Calculated properties

ωB97X-D3(BJ) run on transition state of the gas-phase reaction HfCpCl3 + B(OH)(OSiH3)2 → Hf(OB(OSiH3)2)Cl3 + CpH, singlet path; second reactant: a molecular model of boron's hydroxyl; surface modeled: silica (remark: another of the model's groups binds in the highest saddle, which may lie too low) finished: Mayer bond order of the scissile hafnium–carbon bond = 0.66, Mayer bond order of the scissile hydrogen–oxygen bond = 0.38